Calculated properties

## K3InNb2O8 [P-3m1]
r²SCAN+D3(BJ)-ATM results
remark: without LO-TO splitting
top optical phonon: 905 cm⁻¹

## tetragonal BCu2InSe4 [I-4]
r2SCAN results
energy of formation: -0.34 eV per atom

## trigonal ordered Ga0.625Al0.375Te0.125Se0.875 [P3m1], under biaxial strain of -2.25% in the (0001) plane
r²SCAN+D3(BJ) results
strain normal to the (0001) plane: 1.207 %

## WPd3 [I4/mmm]
EAM (force field) results
volume: 15.7 Å³ per atom

## cubic magnesium silicofluoride [Fm-3m]
LDA results
bulk modulus: 99 GPa

## Pd2CuIn [P4/mmm]
PET-OMAD-S (machine-learned potential) results
volume: 15.0 Å³ per atom

## orthorhombic ordered Hf0.25Zr0.25Ti0.5TaGe [Amm2]
r2SCAN results
lattice constant a: 5.416 Å
lattice constant b: 5.416 Å
lattice constant c: 14.55 Å
density: 10.74 g/cm³
mean distance to the nearest neighbour: 2.712 Å
shortest distance from Ge to its first shell of neighbours: 2.694 Å

## tetragonal AsLiOSr2 [P4/mmm]
PBEsol results
volume: 20.6 Å³ per atom

## HfTeS4 [C2/m]
r²SCAN+D3(BJ) results
volume: 23.6 Å³ per atom

## monoclinic CaMnO8Te2 [C2/m]
r²SCAN0 results
volume: 13.8 Å³ per atom

## rhombohedral BiCa2O6Sc [R3]
HSE06 results
theoretical band gap: 3.88 eV

## cubic AlHfPdPt [F-43m]
PBEsol results
volume: 16.1 Å³ per atom